Simulation summary

Task: estimate the HSE06 result for URhIn (No. 189).
Answer: density of states within about 0.2 eV of the Fermi level 0.649 states/eV per atom, spin polarisation near the Fermi level 11.05 % and largest spin moment on one atom 2.075 μB